First-principles data

- W4NiGaS8 [F-43m]: DFT-PBEsol lowest zone-centre optic mode frequency (negative when imaginary) 107.4 1/cm
- Sc2PSe [Pmmn]: DFT-HSE06 lowest zone-centre optic mode frequency (negative when imaginary) 102.8 1/cm